Q: What does LDA give for MgGeO$_2$ (No. 99) (at 1.5 GPa)?
A: The m$_h$* (harmonic average over directions) is 1.149 m_0.